Calculated properties

1. short-circuited metal-insulator-metal stack of Rh(110), tetragonal P42/nmc Hf0.5Zr0.5O2(100) and Rh(110), 8 cation planes thick, ordered alloy, clamped to the polar phase's lattice, pseudocubic indices, fourfold axis in the plane along the polar phase's long axis, fcc Rh strained to fit the film, abrupt single-domain model, at the wider of its two interfaces: r2SCAN+rVV10 (remark: not checked against measurements; the film didn't stay uniform, so its phase and any polarization are only the starting ones; the film reconstructed here) areal density of contacts from the film's O to the electrode's Rh 7.6 per nm², shortest length of contacts from the film's O to the electrode's Rh 1.99 Å, mean length of contacts from the film's O to the electrode's Rh 2.04 Å, areal density of contacts from the film's Zr to the electrode's Rh 8.8 per nm², shortest length of contacts from the film's Zr to the electrode's Rh 2.74 Å, mean length of contacts from the film's Zr to the electrode's Rh 3.24 Å